Formula  Space group  Theory  ρ_calc [g cm⁻³]  Energy above the lowest-energy combination of other phases [meV per atom]  Cohesive energy of the solid [eV/atom]  Fermi-level density of states [per eV per atom]
NaMo2O5  C2/m  r2SCAN  5.17  148  5.34  0.21
V2Tc  P-3m1  r2SCAN  8.25  25  5.57  0.52
La2Pt  Pnma  r2SCAN  9.04  16  5.41  1.01
V3Ge2Si4  C222  r2SCAN  5.77  76  4.82  0.50